Calculated properties

DFT-PBEsol gives Au2CuSn [P4mm] an average DOS within approximately ±0.2 eV of the Fermi level of 0.279 states/eV per atom.

DFT-PBE gives Zn4P2S [P4/mmm] (remark: doubtful) an average DOS within approximately ±0.2 eV of the Fermi level of 0.293 states/eV per atom.

DFT (LDA) gives ScBiFe2O6 [R3] (-1.5% biaxial strain in the (0001) plane) an average DOS within approximately ±0.2 eV of the Fermi level of 0.548 states/eV per atom, a degree of spin polarisation around E_F of -73.50 %, a highest spin moment of any atom of 3.326 Bohr magnetons, an E_strain of 4.861 meV atom⁻¹ and an average in-plane stress (tensile positive) of -4.764 GPa.

DFT (LDA) gives L12 FePt3 [Pm-3m] (remark: not the ground state) an average DOS within approximately ±0.2 eV of the Fermi level of 1.213 states/eV per atom, an average electron speed at the Fermi level of 3.084 10⁵ m/s, a degree of spin polarisation around E_F of -38.81 % and a highest spin moment of any atom of 3.102 Bohr magnetons. Measurements on it find an ordered moment of 3.3 μB (Cu3Au type, for Fe, 0 K, saturation moment).

rVV10 gives HfSi3C2Ge2 [P3m1] an average DOS within approximately ±0.2 eV of the Fermi level of 0.321 states/eV per atom.

DFT (LDA) predicts that CuSe [P6_3mc] has an average DOS within approximately ±0.2 eV of the Fermi level of 0.721 states/eV per atom and an average electron speed at the Fermi level of 4.970 10⁵ m/s.

DFT (LDA) gives TiTaN2 [P3m1] an average DOS within approximately ±0.2 eV of the Fermi level of 0.708 states/eV per atom and an average electron speed at the Fermi level of 2.813 10⁵ m/s.

revPBE predicts that a sheet of SrHfTe6 (+2% biaxial strain in its plane) has an average DOS within approximately ±0.2 eV of the Fermi level of 0.415 states/eV per atom.

LAK gives ordered Ta0.25Nb0.75N [Pmm2] an average DOS within approximately ±0.2 eV of the Fermi level of 0.159 states/eV per atom.

PBE+D3(BJ) gives Mo2ReS6 [P3m1] (-1.5% biaxial strain in the (0001) plane) an average DOS within approximately ±0.2 eV of the Fermi level of 0.376 states/eV per atom, a highest spin moment of any atom of 0.001 Bohr magnetons, an E_strain of 3.826 meV atom⁻¹ and an average in-plane stress (tensile positive) of -2.360 GPa.

DFT-PBE predicts that TaNbN2 [Imm2] (remark: doubtful) has an average DOS within approximately ±0.2 eV of the Fermi level of 0.062 states/eV per atom.

revTPSS gives CuZr2 [I4/mmm] an average DOS within approximately ±0.2 eV of the Fermi level of 0.590 states/eV per atom and an average electron speed at the Fermi level of 4.123 10⁵ m/s.

DFT (LDA) predicts that HfTaNb2N4 [P2/m] has an average DOS within approximately ±0.2 eV of the Fermi level of 0.375 states/eV per atom.

DFT-PBE predicts that Ca2Pd2Ge [Fdd2] (+1% biaxial strain in the (100) plane, other dimensions held) has an average DOS within approximately ±0.2 eV of the Fermi level of 0.336 states/eV per atom.

DFT-PBEsol predicts that ZrPt3Si4 [Pm] (+3% biaxial strain in the (001) plane, other dimensions held) has an average DOS within approximately ±0.2 eV of the Fermi level of 0.510 states/eV per atom, an E_strain of 25.70 meV atom⁻¹ and an average in-plane stress (tensile positive) of 7.778 GPa.

DFT-PBE predicts that MgRuO3 [R-3] has an average DOS within approximately ±0.2 eV of the Fermi level of 0.370 states/eV per atom and a degree of spin polarisation around E_F of -94.24 %.

DFT-r2SCAN predicts that AuAl [R-3m] has an average DOS within approximately ±0.2 eV of the Fermi level of 0.323 states/eV per atom, an average electron speed at the Fermi level of 11.15 10⁵ m/s and a ΔE relative to Cmmm of -12.67 meV atom⁻¹.

AM05 predicts that Ti2CN [P4/mmm] (on the lattice of Zr2CN) has an average DOS within approximately ±0.2 eV of the Fermi level of 0.424 states/eV per atom and an average electron speed at the Fermi level of 4.811 10⁵ m/s.

PW91 gives a sheet of WMoTe4 an average DOS within approximately ±0.2 eV of the Fermi level of 0.169 states/eV per atom.

rev-vdW-DF2 predicts that GeGa2Te4 [R3m] (remark: doubtful) has an average DOS within approximately ±0.2 eV of the Fermi level of 0.257 states/eV per atom.

DFT-PBE gives IrPtSi2 [Pmn2_1] (on the lattice of IrNiSi2) an average DOS within approximately ±0.2 eV of the Fermi level of 0.123 states/eV per atom.

DFT-PBEsol gives Ti2W2CN [I-4m2] an average DOS within approximately ±0.2 eV of the Fermi level of 0.753 states/eV per atom.

DFT-PBE predicts that PdPtCo2O4 [C2/m] (+3% uniaxial strain along [001], other dimensions held) has an average DOS within approximately ±0.2 eV of the Fermi level of 0.226 states/eV per atom and a stress along the uniaxial loading direction (positive for tension) of 8.757 GPa.

DFT-PBEsol predicts that MnFePtPd [P4mm] (remark: not the ground state) has an average DOS within approximately ±0.2 eV of the Fermi level of 0.675 states/eV per atom, an average electron speed at the Fermi level of 4.221 10⁵ m/s, a degree of spin polarisation around E_F of -40.54 % and a highest spin moment of any atom of 3.557 Bohr magnetons.

DFT (LDA) predicts that Ta2NbCN2 [Pm] has an average DOS within approximately ±0.2 eV of the Fermi level of 0.223 states/eV per atom.

DFT-PBE predicts that Hf3N2 [R3m] (+1.5% biaxial strain in the (0001) plane, other dimensions held) has an average DOS within approximately ±0.2 eV of the Fermi level of 0.624 states/eV per atom and an average in-plane stress (tensile positive) of 6.438 GPa.

DFT-PBE gives ScTaTi4 [F-43m] an average DOS within approximately ±0.2 eV of the Fermi level of 1.651 states/eV per atom, a degree of spin polarisation around E_F of 0.54 % and a highest spin moment of any atom of 0.676 Bohr magnetons.

DFT-PBE gives VTaO4 [Cmmm] (+2.4% uniaxial strain along [001], other dimensions held) (remark: doubtful: the average over energy may be far from the value at the Fermi level itself, and can even change the other way) an average DOS within approximately ±0.2 eV of the Fermi level of 0.584 states/eV per atom.

PBE+D3(BJ) gives beta-Sn-type InSb (+1.6% biaxial strain in the (001) plane, other dimensions held) an average DOS within approximately ±0.2 eV of the Fermi level of 0.427 states/eV per atom, an average electron speed at the Fermi level of 11.69 10⁵ m/s and an average in-plane stress (tensile positive) of 2.159 GPa.

DFT-PBEsol predicts that ordered Sn0.5Si1.5GeC [Cm] has an average DOS within approximately ±0.2 eV of the Fermi level of 0.260 states/eV per atom.

DFT-PBEsol predicts that C11b TaNi2 (at 15 GPa) has an average DOS within approximately ±0.2 eV of the Fermi level of 0.438 states/eV per atom and an average electron speed at the Fermi level of 4.224 10⁵ m/s.

LAK predicts that SrZn2N2 [P2/m] (+0.8% uniaxial strain along [100]) has an average DOS within approximately ±0.2 eV of the Fermi level of 0.156 states/eV per atom.